[r²SCAN (VASP)] indium monoantimonide (F-43m), substitutional Tl on the In site at the (111) intrinsic stacking fault, charge 0: relaxation volume Ω_rel in the bulk-like region distant from the fault = 3.3 Å³
[r²SCAN (VASP)] aluminium antimonide (F-43m), substitutional As on the Sb site at the (111) intrinsic stacking fault, charge 0: relaxation volume Ω_rel in the bulk-like region distant from the fault = -14.6 Å³
[GGA-PBEsol] fcc platinum, substitutional Ni (remark: this method missed its lab check): trace of the relaxation volume tensor = -3.8 Å³, strain derivative of the formation energy under tensile biaxial strain in the (111) plane = 54 meV/%, dE_f/dε (uniaxial stress ∥ [100], tensile ε > 0) = 12 meV/%
[GGA-PBEsol] theta-Al2O3 (C2/m), Ga on Al's site next to a vacancy of Al, in the lowest form on its migration path (remark: a rival form or path lies close; not checked against measurements): defect relaxation volume in charge state -3 at EF = E_VBM = 4.7 Å³, relaxation volume ΔV_rel of the -3 charge state, Fermi energy at the conduction band edge = -16.9 Å³
[DD-r²SCAN] HfO2 (Pca21), interstitial O next to interstitial O, in its lowest form at each charge (remark: not checked against measurements): Ω_rel at q = 0 = 12.3 Å³, strain derivative of the formation energy in charge state 0 under tensile biaxial strain in the (001) plane = -120 meV/%, strain derivative of the defect formation energy under uniaxial tension along [100], charge state 0 = -66 meV/%
[r²SCAN] MgO (Fm-3m), F on O's site next to a vacancy of O, in the lowest form on its migration path (remark: a rival form or path lies close; a doubtful electronic state; not checked against measurements): defect relaxation volume in charge state +1 at EF = E_VBM = 4.4 Å³, relaxation volume ΔV_rel of the +1 charge state, Fermi energy at the conduction band edge = 14.2 Å³
[r²SCAN] molybdenum (Im-3m), substitutional Se: relaxation volume in a 216-site supercell = -0.6 Å³, d_min(defect–Mo) = 2.74 angstrom, net atomic charge of the Se defect atom from Bader analysis = -0.88 e
[r²SCAN] AlMo3 (Pm-3n), Ti at the Mo position: relaxation volume in a 216-site supercell = 0.7 Å³, d_min(defect–Mo) = 2.47 angstrom, net atomic charge of the Ti defect atom from Bader analysis = 1.15 e
[DD-r²SCAN] wurtzite aluminium nitride (P63mc), As at the N position, in its lowest form at each charge (remark: not checked against measurements): defect relaxation volume in charge state +1 at EF = E_VBM = 16.3 Å³, relaxation volume ΔV_rel of the +1 charge state, Fermi energy at the conduction band edge = 23.3 Å³, linear strain dependence of the formation energy under in-plane biaxial tension on (001), defect charge +1, Fermi level pinned at the valence band edge = -343 meV/%, strain sensitivity of the charged-state formation energy at the VBM, q = +1, uniaxial tensile stress along [100], signed per unit tensile strain = -122 meV/%
[HSE] germanium-I, substitutional O, in its lowest form at each charge: defect relaxation volume in charge state -2 at EF = E_VBM = -8.0 Å³, relaxation volume ΔV_rel of the -2 charge state, Fermi energy at the conduction band edge = -24.4 Å³, biaxial strain coefficient of the defect formation energy ((001) plane, tensile positive), lowest value over all orientations, charge state -2, Fermi energy at the valence-band edge = -4 meV/%, maximum dE_f/dε over defect orientations for biaxial tensile strain in the (001) plane, q = -2, EF at the VBM = 149 meV/%, lowest slope of formation energy vs. tensile strain among defect orientations, uniaxial stress along [110], charge -2, Fermi level at the valence band maximum = -4 meV/%, strain coefficient of the formation energy (tension positive) for uniaxial loading along [110] with free lateral relaxation, most positive over orientations, charge -2, Fermi level at EV = 149 meV/%
[r²SCAN] hexagonal lanthanum sesquioxide (P-3m1), Sr at the La position, in its lowest form at each charge (remark: not checked against measurements): defect relaxation volume in charge state -1 at EF = E_VBM = 1.5 Å³, relaxation volume ΔV_rel of the -1 charge state, Fermi energy at the conduction band edge = 1.2 Å³, linear strain dependence of the formation energy under in-plane biaxial tension on (001), defect charge -1, Fermi level pinned at the valence band edge = -62 meV/%, strain sensitivity of the charged-state formation energy at the VBM, q = -1, uniaxial tensile stress along [100], signed per unit tensile strain = -12 meV/%
[HSE] monoclinic zirconium(IV) oxide, Ti at the Zr position, in its lowest form at each charge (remark: not checked against measurements): defect relaxation volume in charge state -2 at EF = E_VBM = 2.0 Å³, relaxation volume ΔV_rel of the -2 charge state, Fermi energy at the conduction band edge = 3.1 Å³
[HSE] diamond (carbon), substitutional Y, in its lowest form at each charge: defect relaxation volume in charge state -1 at EF = E_VBM = 17.2 Å³, relaxation volume ΔV_rel of the -1 charge state, Fermi energy at the conduction band edge = 16.3 Å³, linear strain dependence of the formation energy under in-plane biaxial tension on (001), defect charge -1, Fermi level pinned at the valence band edge = -888 meV/%, strain sensitivity of the charged-state formation energy at the VBM, q = -1, uniaxial tensile stress along [110], signed per unit tensile strain = -440 meV/%
[RPBE] fluorite-type nickel disilicide, Ge at the Ni position (remark: not checked against measurements): trace of the relaxation volume tensor = 15.9 Å³, strain derivative of the formation energy under tensile biaxial strain in the (001) plane = -80 meV/%, dE_f/dε (uniaxial stress ∥ [100], tensile ε > 0) = -23 meV/%
[r²SCAN] cobalt monosilicide (P213), N interstitial (remark: it's magnetic in only some functionals): relaxation volume in a 216-site supercell = 10.9 Å³, d_min(defect–Si) = 1.69 angstrom, net atomic charge of the N defect atom from Bader analysis = -2.02 e
[r²SCAN] hafnium(III) nitride (Fm-3m), H interstitial, most stable site, H next to 4 Hf and 4 N (remark: rough, from a coarse k-mesh): trace of the relaxation volume tensor = 3.1 Å³
[r²SCAN] zinc-blende GaP (F-43m), O on P's site next to interstitial H, in its lowest form at each charge (remark: not checked against measurements): defect relaxation volume in charge state +2 at EF = E_VBM = 9.5 Å³, relaxation volume ΔV_rel of the +2 charge state, Fermi energy at the conduction band edge = 3.4 Å³, biaxial strain coefficient of the defect formation energy ((001) plane, tensile positive), lowest value over all orientations, charge state +2, Fermi energy at the valence-band edge = -85 meV/%, maximum dE_f/dε over defect orientations for biaxial tensile strain in the (001) plane, q = +2, EF at the VBM = -9 meV/%, lowest slope of formation energy vs. tensile strain among defect orientations, uniaxial stress along [110], charge +2, Fermi level at the valence band maximum = -46 meV/%, strain coefficient of the formation energy (tension positive) for uniaxial loading along [110] with free lateral relaxation, most positive over orientations, charge +2, Fermi level at EV = 27 meV/%
[r²SCAN] Au (Fm-3m), Ta on Au's site (remark: the same calculation in PBEsol missed its lab check): trace of the relaxation volume tensor = 0.3 Å³, strain derivative of the formation energy under tensile biaxial strain in the (111) plane = -2 meV/%, dE_f/dε (uniaxial stress ∥ [100], tensile ε > 0) = 0 meV/%
[DD-r²SCAN] wurtzite GaN (P63mc), F on N's site next to F on N's site, in its lowest form at each charge (remark: not checked against measurements): Ω_rel at q = 0 = 8.8 Å³, strain derivative of the formation energy in charge state 0 under tensile biaxial strain in the (001) plane = -217 meV/%, lowest slope of formation energy vs. tensile strain among defect orientations, uniaxial stress along [100], charge 0 = -132 meV/%, highest slope of formation energy vs. tensile strain among defect orientations, uniaxial stress along [100], charge 0 = -7 meV/%
[r²SCAN] zinc blende aluminium arsenide, H interstitial, in its lowest form at each charge (remark: not checked against measurements): defect relaxation volume in charge state -1 at EF = E_VBM = 0.6 Å³, relaxation volume ΔV_rel of the -1 charge state, Fermi energy at the conduction band edge = 3.7 Å³, biaxial strain coefficient of the defect formation energy ((001) plane, tensile positive), lowest value over all orientations, charge state -1, Fermi energy at the valence-band edge = -10 meV/%, maximum dE_f/dε over defect orientations for biaxial tensile strain in the (001) plane, q = -1, EF at the VBM = 12 meV/%, lowest slope of formation energy vs. tensile strain among defect orientations, uniaxial stress along [110], charge -1, Fermi level at the valence band maximum = -15 meV/%, strain coefficient of the formation energy (tension positive) for uniaxial loading along [110] with free lateral relaxation, most positive over orientations, charge -1, Fermi level at EV = 27 meV/%
[HSE] 4H-carborundum (P63mc), Ir interstitial, in its lowest form at each charge (remark: not checked against measurements): defect relaxation volume in charge state +1 at EF = E_VBM = 20.7 Å³, relaxation volume ΔV_rel of the +1 charge state, Fermi energy at the conduction band edge = 21.0 Å³, linear strain dependence of the formation energy under in-plane biaxial tension on (001), defect charge +1, Fermi level pinned at the valence band edge = -550 meV/%, lowest slope of formation energy vs. tensile strain among defect orientations, uniaxial stress along [100], charge +1, Fermi level at the valence band maximum = -229 meV/%, strain coefficient of the formation energy (tension positive) for uniaxial loading along [100] with free lateral relaxation, most positive over orientations, charge +1, Fermi level at EV = -212 meV/%
[r²SCAN] theta-copper dialuminide (I4/mcm), Ru at the Al position (remark: not checked against measurements): trace of the relaxation volume tensor = -5.5 Å³, strain derivative of the formation energy under tensile biaxial strain in the (001) plane = -42 meV/%, dE_f/dε (uniaxial stress ∥ [100], tensile ε > 0) = -13 meV/%
[HSE] diamond cubic elemental silicon, Os interstitial, in its lowest form at each charge: defect relaxation volume in charge state +1 at EF = E_VBM = 1.9 Å³, relaxation volume ΔV_rel of the +1 charge state, Fermi energy at the conduction band edge = -1.0 Å³, biaxial strain coefficient of the defect formation energy ((001) plane, tensile positive), lowest value over all orientations, charge state +1, Fermi energy at the valence-band edge = -30 meV/%, maximum dE_f/dε over defect orientations for biaxial tensile strain in the (001) plane, q = +1, EF at the VBM = 18 meV/%, lowest slope of formation energy vs. tensile strain among defect orientations, uniaxial stress along [110], charge +1, Fermi level at the valence band maximum = -14 meV/%, strain coefficient of the formation energy (tension positive) for uniaxial loading along [110] with free lateral relaxation, most positive over orientations, charge +1, Fermi level at EV = 8 meV/%
[DD-r²SCAN] low quartz (silicon(IV) oxide), pair made of N at the O position and As at the Si position, in its lowest form at each charge (remark: not checked against measurements): Ω_rel at q = 0 = -0.2 Å³, strain derivative of the formation energy in charge state 0 under tensile biaxial strain in the (001) plane = 4 meV/%, lowest slope of formation energy vs. tensile strain among defect orientations, uniaxial stress along [100], charge 0 = -3 meV/%, highest slope of formation energy vs. tensile strain among defect orientations, uniaxial stress along [100], charge 0 = 12 meV/%